With PET-MAD-S 1.6 (machine-learned potential), we obtain for a neutral Zr$_{\mathrm{Ta}}$ center in TaZr$_{2}$C$_{3}$ (space group P-3m1, #164) (24-atom supercell, referenced to the pure elements) an energy of formation of -0.5 eV.
Calculations on a neutral Nb-on-Ti antisite in Ti2NbAl9 (space group C2/m) (36-atom cell, from the pure elements) with PBE (remark: doubtful: it includes the strain energy of another functional's geometry) yield an energy of formation of -0.1 eV.
Calculations on a neutral C$_{\mathrm{i}}$ center in cubic diamond (carbon) (32-atom supercell, referenced to the pure elements) with PET-OMat-S (machine-learned potential) yield an energy of formation of 9.9 eV.
With r2SCAN, we obtain for a neutral Pt vacancy (site 2 of 3) in PdPtGe (space group P1) (27-atom cell, from the pure elements) an energy of formation of 0.9 eV.
With PBEsol, we obtain for a neutral Al$_{\mathrm{Co}}$ center (site 2 of 3) in Al$_{9}$Co$_{7}$ (space group Pm-3m, #221) (32-atom simulation cell, Co-rich chemical potentials) an energy of formation of 2.3 eV.
With PBEsol, we obtain for a neutral Cu$_{\mathrm{i}}$ center in ZrCdN$_{2}$ (space group R-3m, #166) (28-atom supercell, referenced to the pure elements) an energy of formation of 3.3 eV.
Calculations on a neutral missing Te atom (next to 3 W) in hexagonal NbWTe4 (space group P-6m2, no. 187) (24-atom supercell, referenced to the pure elements) with PBEsol (remark: doubtful: it includes the strain energy of another functional's geometry) yield an energy of formation of 3.2 eV.
Calculations on a neutral V$_{\mathrm{Zr}}$ center in ordered Hf$_{0.5}$Zr$_{0.5}$O$_{2}$ (space group I4$_{1}$/a, #88) (24-atom supercell, referenced to the pure elements) with PET-OMat-S (machine-learned potential) yield an energy of formation of 15.9 eV.
With r2SCAN, we obtain for a neutral H$_{\mathrm{i}}$ center in Pb$_{3}$La (space group P4/mmm, #123) (32-atom supercell at +1% equibiaxial strain parallel to (001), La-rich growth conditions) (remark: doubtful: it includes the strain energy of another functional's geometry) an energy of formation of 0.8 eV.
Calculations on a neutral V$_{\mathrm{O}}$ center (site 1 of 4) in Ta$_{2}$YLaO$_{8}$ (space group C2, #5) (24-atom supercell, referenced to the pure elements) with MACE-MPA-0 (machine-learned potential) yield an energy of formation of 6.3 eV.
With PBEsol, we obtain for a neutral Sb-on-Mg antisite (site 4 of 7) in Mg14SnSb (space group Amm2) (32-atom cell, from the pure elements) (remark: doubtful) an energy of formation of -0.3 eV.
Calculations on a neutral V$_{\mathrm{P}}$ center (site 4 of 4) in ordered GaP$_{0.8}$As$_{0.2}$ (space group Cm, #8) (30-atom supercell, referenced to the pure elements) with PBEsol yield an energy of formation of 3.5 eV.
Calculations on a neutral Li$_{\mathrm{i}}$ center in Ga$_{2}$CO (space group P3m1, #156) (36-atom supercell, referenced to the pure elements) with PET-OMAD-S (machine-learned potential) yield an energy of formation of -0.5 eV.
With revPBE+D3(BJ), we obtain for a neutral V$_{\mathrm{Mg}}$ center (next to 8 Cu and 4 Mg) in Cu$_{5}$Mg$_{3}$ (space group C222, #21) (32-atom simulation cell, Mg-rich chemical potentials) (remark: doubtful: it includes the strain energy of another functional's geometry) an energy of formation of 1.4 eV.
Calculations on a neutral Cu$_{\mathrm{i}}$ center in marcasite iron disulphide (24-atom simulation cell, Fe-rich chemical potentials) with r2SCAN yield an energy of formation of 3.3 eV.
With MACE-MPA-0 (machine-learned potential), we obtain for a neutral V$_{\mathrm{Ta}}$ center in TaTiSi$_{2}$ (space group Immm, #71) ((010) biaxial strain ε = +1% (indexed on the ordered crystal's axes), 32 atoms per cell, elemental reference states) an energy of formation of 1.2 eV.
Calculations on a neutral P$_{\mathrm{As}}$ center (site 1 of 4) in AlGa$_{4}$PAs$_{4}$ (space group Cm, #8) (30-atom supercell, referenced to the pure elements) with SevenNet-l3i5 (machine-learned potential) yield an energy of formation of -0.3 eV.
With PET-OMat-S (machine-learned potential), we obtain for a neutral N$_{\mathrm{i}}$ center in ordered Zr$_{0.6}$Ti$_{0.4}$N (space group R-3m, #166) (40-atom supercell, referenced to the pure elements) an energy of formation of 3.4 eV.
With PBEsol, we obtain for a neutral Hf vacancy (site 2 of 2) in Hf3ZrO8 (space group I-42m) (24-atom cell, from the pure elements) (remark: doubtful: the cell may not be fully relaxed) an energy of formation of 17.1 eV.
With PBEsol, we obtain for a neutral As$_{\mathrm{Al}}$ center (site 2 of 5) in ordered AlP$_{0.2}$As$_{0.8}$ (space group R3m, #160) (40-atom supercell, referenced to the pure elements) an energy of formation of 2.2 eV.
With PBE, we obtain for a neutral V$_{\mathrm{Re}}$ center in Re$_{2}$Na$_{2}$AsP (space group P4mm, #99) (referenced to the elemental phases, 24 atoms per supercell, biaxial ε$_{∥}$ = +3% in (001)) an energy of formation of -0.3 eV.
With r2SCAN+D3(BJ), we obtain for a neutral Sn$_{\mathrm{Se}}$ center (next to 3 Sn) in PtSnSe$_{4}$ (space group P-3m1, #164) (24-atom supercell, referenced to the pure elements) an energy of formation of 1.7 eV.
Calculations on a neutral V$_{\mathrm{As}}$ center in AlCaAs (space group P3m1, #156) (27-atom supercell, referenced to the pure elements) with LAK (remark: doubtful: it includes the strain energy of another functional's geometry) yield an energy of formation of 2.7 eV.
With PBE+D3, we obtain for a neutral Si$_{\mathrm{Sn}}$ center in ordered Sn$_{0.5}$Si$_{0.5}$O$_{2}$ (space group Cmmm, #65) (24-atom supercell, referenced to the pure elements) (remark: doubtful: it includes the strain energy of another functional's geometry) an energy of formation of -3.4 eV.